Calculated properties

| Compound | Symmetry | Method | Result |
|---|---|---|---|
| MoCrC | P21/c | r2SCAN meta-GGA | shear modulus 123 GPa; Young's modulus 309 GPa |
| cubic ordered BaZr₀.₇₅Ti₀.₂₅O₃ | Im3̄m | HSE06 hybrid DFT | calculated band gap 4.14 eV |
| monoclinic V₂PtS₇ | C2/m | r2SCAN+D4 | mean surface energy of the equilibrium shape 0.30 J/m²; share of the equilibrium shape on its main form of face 43 %; flatness of the equilibrium shape 2.18 |
| trigonal Ir₂ScO₆ | P3̄1m | r2SCAN meta-GGA | bulk modulus 186 GPa |